DFT results

With r2SCAN+rVV10, we obtain for the etch step (*O)3SiF + HF(g) + HF(g) → (*O)2SiF2 + *OH + HF(g) (HF breaking the Si-O back bond, with a second HF as the proton's relay) on amorphous SiO₂ slab carrying 4.1 F atoms per nm² of surface (at the Si that starts bonded to F at 1.56, O at 1.61, O at 1.62 and O at 1.64 Å, whose 1.64 Å bond breaks, 1.45 nm² cell) (remark: one patch of a glass that a learned potential made; one site of one small amorphous model; the surface is metastable, as it has a lower form) a TS imaginary frequency (lower bound) of 610 cm^-1.